Computed values

## Ga4Ni24FeSi3 in Pm-3m, No. 221
r2SCAN results
maximum on-site magnetic moment: 3.28 μB
magnetization: 0.37 T
abs((N_↑ − N_↓)/(N_↑ + N_↓)) at E_F: 63 %
min(E_non-FM) − E_FM: 216 meV per magnetic atom

## TaNF2 in Cmcm, No. 63
r²SCAN+rVV10 results
ΔH_f: -2.35 eV per atom